HSE06-D3(BJ)//r²SCAN+rVV10 with a CCSD(T) cluster correction gives the etch step (*O)SiF3 + HF(g) + NH3(g) → *OH + NH3(g) + SiF4(g) (HF breaking the last Si-O back bond, with NH3 as the proton's relay; once the site has reacted with 1 HF) on amorphous SiO<sub>2</sub> slab carrying 4.1 F atoms per nm² of surface (initial d(Si-F) = 1.56, 1.57, 1.57 Å and d(Si-O) = 1.61 Å at the reacting Si, 1.61 Å bond broken, cell area 1.45 nm²) (remark: r2SCAN+rVV10 missed its lab check on barriers; a barrierless path may exist; a higher saddle may lie on the way; a lower adsorbed state, with the proton already passed, may exist; one patch of a glass that a learned potential made; one site of one small amorphous model; the saddle covers only a later part of the step; the surface is metastable, as it has a lower form) a ΔE‡ relative to the adsorbed reactants of 0.10 eV and an overall activation barrier including desorption (largest uphill energy difference from any state to a later one) of 0.98 eV.
ωB97M-V//r²SCAN+rVV10 gives the reaction NH2* + tBuCOOH → O2CtBu* + NH3 (tBuCOOH = pivalic acid) on a-Si<sub>3</sub>N<sub>4</sub> with 4.3 NH<sub>2</sub>/nm² and 4.3 NH/nm² (simulation cell cross-section 1.16 nm²) (remark: r2SCAN+rVV10 missed its lab check on barriers; its edge-sharing tetrahedra may be unusually reactive; one patch of a glass that a learned potential made; the slab has a lower form) a transition-state energy relative to the adsorbed state of 0.73 eV and an energy of the transition state with respect to the separated reactants of -0.29 eV.
r²SCAN+rVV10 gives the ligand transfer O* + NbF5 → O-NbF4* + F*, which hands F to a top Ga atom (originally bonded to 3 O) on β-Ga<sub>2</sub>O<sub>3</sub> (010), clean surface (1.37 nm^2 surface supercell) (remark: not checked against measurements; a higher saddle may lie on the way; a ligand has nearly transferred in the adsorbed state; the saddle may be that of another motion; the surface is metastable, as it has a lower form) an intrinsic barrier from the adsorbed state of 0.21 eV.
HSE06-D3(BJ)//r²SCAN+rVV10 predicts that the reaction SiCl4 → SiCl3* + Cl* on a-Si<sub>2</sub>N<sub>2</sub>O (NH<sub>2</sub>: 1.7 nm⁻², OH: 3.4 nm⁻², NH: 3.4 nm⁻²) (simulation cell cross-section 1.18 nm²) (remark: r2SCAN+rVV10 missed its lab check on barriers; its edge-sharing tetrahedra may be unusually reactive; one patch of a glass that a learned potential made; the slab has a lower form) has a transition-state energy relative to the adsorbed state of 0.67 eV and an energy of the transition state with respect to the separated reactants of 0.11 eV.
RPBE//r²SCAN+rVV10 gives the ligand transfer F* + BCl3 → Cl* + BFCl2, which hands Cl to a top La atom (originally bonded to 9 F) on LaF<sub>3</sub>(0001) slab (1.33 nm^2 surface supercell) (remark: r2SCAN+rVV10 missed its lab check on barriers) an intrinsic barrier from the adsorbed state of 0.34 eV, an E<sub>TS</sub> − E<sub>separated</sub> reactants of 0.23 eV, a transition-state energy relative to the adsorbed products of 0.48 eV and a maximum energy climb along the path through desorption, from any state to a later one of 0.34 eV.
RPBE//r²SCAN+rVV10 gives the reaction NH3 → NH2* + H* (dissociative adsorption) on clean amorphous InGaZnO<sub>4</sub> surface (slab area 1.16 nm² per cell) (remark: r2SCAN+rVV10 missed its lab check on barriers; one patch of a glass that a learned potential made) a barrier height ΔE‡ referenced to the adsorbed reactant state of 0.90 eV, a barrier height measured from the separated reactants of -0.20 eV and a backward energy barrier of 0.52 eV.
rev-vdW-DF2//r²SCAN+rVV10 predicts that the reaction Mo(C6H6)2 → Mo(C6H6)* + C6H6 on hydroxylated monoclinic ZrO<sub>2</sub>(-111) with 4.5 bridging OH nm⁻² (simulation cell cross-section 1.33 nm²) (remark: r2SCAN+rVV10 missed its lab check on barriers; a lower path may exist; from a constrained structure, not a true saddle) has a transition-state energy relative to the adsorbed state of 2.17 eV.
rev-vdW-DF2//r²SCAN+rVV10 gives the reaction CHO2* → H* + CO2 at a full inhibitor layer of HCOOH (bound by HCOOH → CHO2* + ½ H2; 7.6 per nm²) on Ru(0001) (clean surface) (simulation cell cross-section 1.57 nm²) (remark: r2SCAN+rVV10 missed its lab check on layers' densities and losses; a higher saddle may lie on the way) an energy barrier to reaction of 0.94 eV.
r²SCAN+rVV10 predicts that the reaction Ge (adatom) + Si (top layer) → Ge (top layer) + Si (adatom) (an adatom's exchange into the top layer) on clean Si<sub>0.75</sub>Ge<sub>0.25</sub>(001)-(2×1) surface, pseudomorphically strained to Si (−1.0% strain) (periodic surface cell, 2.36 nm²) (remark: not checked against measurements; a spin crossing wasn't calculated; one random arrangement of the alloy) has a ΔE‡ of 1.27 eV and an activation energy for the back reaction of 1.00 eV.
optB88-vdW//r²SCAN+rVV10 predicts that the reaction O-H* + Ru(EtCp)(NC4H4) → O-Ru(NC4H4)* + EtCpH (Ru(EtCp)(NC4H4) = (ethylcyclopentadienyl)(pyrrolyl)ruthenium) on amorphous Ta2O5 with 4.7 OH per nm² (1.27 nm² cell) (remark: r2SCAN+rVV10 missed its lab check on barriers; one patch of a glass that a learned potential made; the slab has a lower form) has a transition-state energy relative to the adsorbed state of 2.15 eV and an energy of the transition state with respect to the separated reactants of 0.02 eV.
HSE06-D3(BJ)//r²SCAN+rVV10 with a ωB97M-V cluster correction gives the etch step (*Ge)2(*GeH)SiH + H2O(g) → (*Ge)(*GeH)SiH(OH) + *GeH (H2O breaking the Si-Ge back bond) on Si0.5Ge0.5(100)-(2×1), with one H on each dimer atom (at the Si that starts bonded to H at 1.49, Ge at 2.38, Ge at 2.39 and Ge at 2.45 Å, whose 2.39 Å bond breaks, 1.22 nm² cell) (remark: r2SCAN+rVV10 missed its lab check on barriers; one random arrangement of the alloy) a ΔE‡ relative to the adsorbed reactants of 1.52 eV, an energy of the transition state with respect to the infinitely separated reactants of 1.28 eV, an energy barrier for the reverse reaction of 1.33 eV and an overall activation energy (maximum energy increase from any state to any subsequent state) of 1.52 eV.
rev-vdW-DF2//r²SCAN+rVV10 gives the reaction C4H9S* + H* → BuSH at a full inhibitor layer of butanethiol (bound by BuSH + OH* → C4H9S* + H2O; 3.3 per nm²) on non-crystalline HfO<sub>2</sub> with 6.7 surface OH groups per square nanometer (simulation cell cross-section 1.19 nm²) (remark: r2SCAN+rVV10 missed its lab check on layers' densities and losses; one patch of a glass that a learned potential made) an energy barrier to reaction of 0.87 eV, a ΔE<sub>rxn</sub> to the adsorbed products of 0.87 eV, an energy of reaction to the separated products of 2.21 eV and a desorption energy E<sub>des</sub> of the gas-phase product of 1.35 eV.